Computed values

Sc2Ga2Al3N7 (space group Cm), -2.4% biaxial strain in the (001) plane
functional: PET-OMAD-S+D3(BJ) (machine-learned potential)
V/N: 9.0 A^3/atom

trigonal CrCuSeTe (space group No. 156)
functional: MACE-MPA-0 (machine-learned potential)
V/N: 19.9 A^3/atom